rev-vdW-DF2 gives CsSrIrH6 (cesium strontium iridium hydride) (F-43m) (remark: without LO-TO splitting) a highest-frequency Γ mode without LO–TO splitting of 1946 cm^-1.
PBEsol predicts that Y4In2O (I4/mmm) (remark: without LO-TO splitting) has a highest-frequency Γ mode without LO–TO splitting of 428 cm^-1.